At the r2SCAN level, NbWIr6 (P-6m2) (1 + 1 superlattice) shows a formation energy of -0.53 eV/atom.
According to r2SCAN, CuPtCo2O4 (P2/m) (1 + 1 superlattice) has a formation energy of -1.09 eV/atom.
According to PET-MAD-S 1.6+D3(BJ) (machine-learned potential), MgSrPF (#129) has a formation energy of -2.34 eV/atom.
According to SevenNet-l3i5 (machine-learned potential), RbCsC2N2 (#6) (superlattice with 1/1 periodicity) has a formation energy of -0.30 eV/atom.